formula; space group; functional; formation energy from the elements [eV/atom]
rhombohedral Be₃ZnS₃Te; R3m; r²SCAN; -0.90